crystal; symmetry; system; theory; remark; result
ZrNi3Ge2; P63/mmc; neutral Zr-on-Ni antisite (7-fold site), 36-atom cell; GGA-PBEsol; -; N(E) within ~0.4 eV of EF 0.578 states/eV per atom
monoclinic RuAg2Zn5; C2/m; -; r2SCAN-L; doubtful; N(E) within ~0.4 eV of EF 0.364 states/eV per atom
tetragonal Sr2Ag4ZnSn3; P-4m2; -; r2SCAN+SOC; -; N(E) within ~0.4 eV of EF 0.424 states/eV per atom
tetragonal Mn2Pd9Al; P4/mmm; neutral vacancy on the Pd sublattice (V_Pd) (site 1 of 4), supercell of 48 atoms; r²SCAN; -; "N(E) within ~0.4 eV of EF 0.714 states/eV per atom; near-EF spin polarization -12.79 %; M_tot per cell 38.53 Bohr magnetons; maximum atom-resolved spin moment 4.268 Bohr magnetons"
tetragonal TiRu3RhAl3; P4mm; substitutional Hf on the Ti site (Hf_Ti), on 1 of 4 sublattice sites; HSE06; -; N(E) within ~0.4 eV of EF 0.331 states/eV per atom
TaNb7; I4/mmm; neutral Ta vacancy, 32-atom cell; GGA-PBEsol; -; N(E) within ~0.4 eV of EF 1.350 states/eV per atom
trigonal ordered Hf0.5Zr0.5Se1.5Te0.5; P-3m1; substitutional As on the Se site (As_Se) (site 1 of 3), on 1 of 18 sublattice sites; HISS; -; N(E) within ~0.4 eV of EF 0.129 states/eV per atom
tetragonal NbPd14Al; P4/mmm; -; MS0; -; N(E) within ~0.4 eV of EF 0.955 states/eV per atom
monoclinic Mg2La3In; C2/m; substitutional Ge on the In site (Ge_In), on 1 of 4 sublattice sites; GGA-PBEsol; -; N(E) within ~0.4 eV of EF 0.920 states/eV per atom
tetragonal ordered MgIn0.8Ga0.2; P4/mmm; -; SOGGA; -; N(E) within ~0.4 eV of EF 0.377 states/eV per atom
monoclinic YRhPt; C2/m; substitutional Ag on the Rh site (Ag_Rh), on 1 of 12 sublattice sites; HSE12s; -; N(E) within ~0.4 eV of EF 0.612 states/eV per atom
tetragonal Ca2Pd9Bi; P4/mmm; substitutional Zn on the Pd site (Zn_Pd) (site 1 of 4), on 1 of 18 sublattice sites; r²SCAN; -; N(E) within ~0.4 eV of EF 0.537 states/eV per atom
triclinic WAl4; P1; substitutional Cu on the Al site (Cu_Al) (site 5 of 7), on 1 of 24 sublattice sites; vdW-DF-C09; -; N(E) within ~0.4 eV of EF 0.337 states/eV per atom
Ti2AlN MAX phase; -; substitutional Na on the Al site (Na_Al), on 1 of 8 sublattice sites; rev-vdW-DF2; -; N(E) within ~0.4 eV of EF 0.535 states/eV per atom
hexagonal LaNi4Cu; P-6m2; neutral vacancy on the La sublattice (V_La), supercell of 36 atoms; GGA-PBEsol; -; "N(E) within ~0.4 eV of EF 1.102 states/eV per atom; near-EF spin polarization -24.58 %; M_tot per cell 5.575 Bohr magnetons; maximum atom-resolved spin moment 0.322 Bohr magnetons"
orthorhombic CaCuSn; Pnma; -; GGA-PBEsol; -; N(E) within ~0.4 eV of EF 0.419 states/eV per atom
hexagonal Ni3In2Bi; P-6m2; neutral antisite Bi on the Ni sublattice (Bi_Ni), supercell of 36 atoms; HSE06; -; N(E) within ~0.4 eV of EF 0.355 states/eV per atom
tetragonal SrCa2LaIr; P4/mmm; substitutional Sc on the Sr site (Sc_Sr), 25% Sc substitution; HSE06; -; N(E) within ~0.4 eV of EF 0.600 states/eV per atom
rhombohedral Pd3Tl2Se2; R-3m; substitutional S on the Se site (S_Se), on 1 of 8 sublattice sites; MS-B86bl; -; N(E) within ~0.4 eV of EF 0.521 states/eV per atom
trigonal NbMo3Cu2Al6; P3m1; -; GGA-PBEsol; -; "N(E) within ~0.4 eV of EF 0.436 states/eV per atom; excess enthalpy over a mechanical mixture of P63/mmc Nb2CuAl3 and P63/mmc Mo2CuAl3 -6.829 meV/atom"
monoclinic LaIn3Bi2; C2/c; -; r²SCAN; -; N(E) within ~0.4 eV of EF 0.507 states/eV per atom
cubic UNi2Sn; -; neutral vacancy on the Sn sublattice (V_Sn), supercell of 32 atoms; HSEsol; -; "N(E) within ~0.4 eV of EF 0.530 states/eV per atom; near-EF spin polarization 33.34 %; M_tot per cell 15.07 Bohr magnetons; maximum atom-resolved spin moment 1.863 Bohr magnetons"
La2Ni3GaGe4; P-4m2; neutral Ga-on-La antisite, 30-atom cell; HSE06; -; N(E) within ~0.4 eV of EF 0.323 states/eV per atom
tetragonal Mg4NiCu; P4/mcc; -; r²SCAN; -; N(E) within ~0.4 eV of EF 0.376 states/eV per atom